First-principles data

Q: What does r2SCAN ΔSCF on r2SCAN+rVV10 geometries give for an In atom (in C2H6In; bonded to 2 C, and to 2 Co of the surface) of the adsorbed product of the step InMe3 → InMe2* + Me* on adsorbate-free Co(0001) (surface coverage 1.19 nm⁻²) (remark: its lab check passed, but had no case like this; its calibration, in a metal, may not carry over; the product may have lower forms)?
A: The core-level In 3d5/2 binding energy (from the Fermi level, calibrated to one measured line) is 443.60 eV.

Task: estimate the PBEsol ΔSCF on r2SCAN+rVV10 geometries result for a surface In atom (bonded to 3 P, and to O of the adsorbate; 2.5 Å below the adsorbate-free surface's top heavy atom) beside intact adsorbed O2 on clean (110) surface of InP (surface coverage 0.68 nm⁻²) (remark: its lab check passed, but had no case like this; its calibration, in a metal, may not carry over; a bond of the surface opens).
Answer: core-level In 3d5/2 binding energy (from the vacuum level of the adsorbate-free surface, calibrated to one measured line) 449.25 eV

Task: estimate the HSE06 ΔSCF on r2SCAN+rVV10 geometries result for an In atom (in C6H18ClInSbSi2; bonded to Cl and Sb, and to 2 O of the surface) of the adsorbed product of the step O-InCl2* + Sb(SiMe3)3 → O-InCl(Sb(SiMe3)2)* + SiMe3Cl (earlier: InCl3 monomer binds at O-H and loses Cl as HCl) on (101) face of alpha-cristobalite SiO$_2$ carrying 4.9 hydroxyls per square nanometre as single silanols (surface coverage 0.61 nm⁻²) (remark: its lab check passed, but had no case like this; its calibration, in a metal, may not carry over; the product may have lower forms; less sure, as electrons probably drifted into a level that the hole pulls down).
Answer: core-level In 3d5/2 binding energy (from the vacuum level of the adsorbate-free surface, calibrated to one measured line) 450.81 eV

Q: What does PBEsol ΔSCF on r2SCAN+rVV10 geometries give for a surface In atom (bonded to 4 O, and to 2 F of the adsorbate; 1.1 Å below the adsorbate-free surface's top heavy atom; one of 2 alike) beside reacted MoF6 (split into F5MoO (with O from the slab, on In) and F (on In)) on fluorinated bixbyite In$_2$O$_3$(111) with a bridging fluorine density of 3.4 × 10¹⁴ cm⁻² (surface coverage 0.56 nm⁻²) (remark: its lab check passed, but had no case like this; its calibration, in a metal, may not carry over; other products may be lower)?
A: The core-level In 3d5/2 binding energy (from the vacuum level of the adsorbate-free surface, calibrated to one measured line) is 450.11 eV.